Computed values

compound	symmetry	system	functional	remark	result
zinc-blende GaAs	F-43m	Au on Ga's site, charge -2	r²SCAN	such values missed their lab check; one k-point can split like atoms by about 0.3 eV	initial-state contribution to the As 3d XPS binding-energy shift from the pristine crystal, averaged over 4 atoms 2.5 Å from the defect centre -0.84 eV
cubic boron monoarsenide	F-43m	H in an interstitial position neighboring substitutional Si on the B site, in the q = 0 charge state	r²SCAN	such values missed their lab check; one k-point can split like atoms by about 0.3 eV	initial-state contribution to the As 3d XPS binding-energy shift from the pristine crystal, averaged over 3 atoms 2.3 Å from the defect centre -0.13 eV; initial-state contribution to the As 3d XPS binding-energy shift from the pristine crystal, averaged over 3 atoms 3.1 Å from the defect centre 0.00 eV; initial-state As 3d core-level binding energy shift relative to the pristine crystal for an atom 3.2 Å from the defect center -0.26 eV; initial-state As 3d core-level binding energy shift relative to the pristine crystal for an atom 3.9 Å from the defect center 0.06 eV; initial-state contribution to the As 3d XPS binding-energy shift from the pristine crystal, averaged over 3 atoms 4.6 Å from the defect centre -0.07 eV
zinc-blende AlAs	F-43m	Be on Al's site next to O on As's site, charge 0	r²SCAN	such values missed their lab check; one k-point can split like atoms by about 0.3 eV	initial-state contribution to the As 3d XPS binding-energy shift from the pristine crystal, averaged over 3 atoms 3.0 Å from the defect centre -0.16 eV; initial-state contribution to the As 3d XPS binding-energy shift from the pristine crystal, averaged over 4 atoms 4.0 Å from the defect centre 0.10 eV; initial-state contribution to the As 3d XPS binding-energy shift from the pristine crystal, averaged over 3 atoms 5.1 Å from the defect centre 0.02 eV